DFT results

According to PBEsol+DMFT, cubic lanthanum nickel oxide (LaNi7O12) [Im-3, cubic] has a largest long-lived d-shell local moment in the paramagnetic state of 1.116 μB and a max. d-shell μ_inst of 1.434 μB.

At the PBEsol+DMFT level, tetragonal intermetallic NiCo4Ga3 [P4/mmm, tetragonal] shows a largest long-lived d-shell local moment in the paramagnetic state of 0.511 μB, a max. d-shell μ_inst of 1.476 μB and a ratio of the quasiparticle effective mass to the band mass of 1.973.

According to PBEsol+DMFT, Ca2MoRuO6 [C2/m] has a largest long-lived d-shell local moment in the paramagnetic state of 0.625 μB, a max. d-shell μ_inst of 1.600 μB and a ratio of the quasiparticle effective mass to the band mass of 1.819.

At the PBEsol+DMFT level, triclinic Ir4Pt6Ni2CuAu3 [P1, triclinic] shows a largest long-lived d-shell local moment in the paramagnetic state of 0.210 μB, a max. d-shell μ_inst of 1.053 μB and a ratio of the quasiparticle effective mass to the band mass of 1.130.

According to PBEsol+DMFT, TiMnFe2 [P4/mmm] has a largest long-lived d-shell local moment in the paramagnetic state of 2.578 μB and a max. d-shell μ_inst of 3.001 μB.

At the PBEsol+DMFT level, ZnMn2TiO6 [R3] (-0.75% biaxial strain in the (0001) plane) shows a largest long-lived d-shell local moment in the paramagnetic state of 4.775 μB and a max. d-shell μ_inst of 4.798 μB.

At the PBEsol+DMFT level, orthorhombic Ni2OCl2 [Fddd, orthorhombic] (on the lattice of Cu2OCl2) shows a largest long-lived d-shell local moment in the paramagnetic state of 1.850 μB and a max. d-shell μ_inst of 1.889 μB.

At the PBEsol+DMFT level, tetragonal lanthanum ruthenium tin silicide (La2Ru2SnSi) [P4mm, tetragonal] shows a largest long-lived d-shell local moment in the paramagnetic state of 0.043 μB, a max. d-shell μ_inst of 1.463 μB and a ratio of the quasiparticle effective mass to the band mass of 1.054.

At the PBEsol+DMFT level, tetragonal intermetallic Hf8NiCo3 [P4/mmm, tetragonal] (+0.75% biaxial strain in the (001) plane) shows a largest long-lived d-shell local moment in the paramagnetic state of 0.612 μB, a max. d-shell μ_inst of 1.516 μB and a ratio of the quasiparticle effective mass to the band mass of 1.570.

At the PBEsol+DMFT level, Cu2NiSn [P4/mmm] (-4.5% uniaxial strain along [110]) shows a largest long-lived d-shell local moment in the paramagnetic state of 0.044 μB, a max. d-shell μ_inst of 0.924 μB and a ratio of the quasiparticle effective mass to the band mass of 1.138.

At the PBEsol+DMFT level, TiMnPtAl [F-43m] shows a largest long-lived d-shell local moment in the paramagnetic state of 0.144 μB and a max. d-shell μ_inst of 1.752 μB.

According to PBEsol+DMFT, orthorhombic intermetallic Sc3HfCo4 [Pmmm, orthorhombic] (+1.5% biaxial strain in the (001) plane) has a largest long-lived d-shell local moment in the paramagnetic state of 0.288 μB, a max. d-shell μ_inst of 1.433 μB and a ratio of the quasiparticle effective mass to the band mass of 1.517.

At the PBEsol+DMFT level, tetragonal sodium lithium chromium oxide (NaLi2CrO4) [I-42m, tetragonal] shows a largest long-lived d-shell local moment in the paramagnetic state of 0.991 μB, a max. d-shell μ_inst of 1.794 μB and a ratio of the quasiparticle effective mass to the band mass of 2.404.

According to PBEsol+DMFT, tetragonal intermetallic Fe7Pt2Pd5 [P4/mmm, tetragonal] has a largest long-lived d-shell local moment in the paramagnetic state of 2.760 μB and a max. d-shell μ_inst of 2.917 μB.

At the PBEsol+DMFT level, tetragonal intermetallic RhCo3Ni2Pt6 [I4/mmm, tetragonal] shows a largest long-lived d-shell local moment in the paramagnetic state of 1.490 μB, a max. d-shell μ_inst of 1.885 μB and a ratio of the quasiparticle effective mass to the band mass of 2.612.

According to PBEsol+DMFT, tetragonal strontium nickel silicide (Sr2Ni4Si3) [I-4m2, tetragonal] has a largest long-lived d-shell local moment in the paramagnetic state of 0.183 μB, a max. d-shell μ_inst of 0.969 μB and a ratio of the quasiparticle effective mass to the band mass of 1.359.